Computed values

Compound, System, Functional, Remark, Density of states N(E) averaged over approximately EF ± 0.4 eV [states/eV per atom]
NbWS₃Se, "neutral Nb vacancy (V(Nb)) in a sheet, 36-atom supercell", DFT (LDA), doubtful, 0.501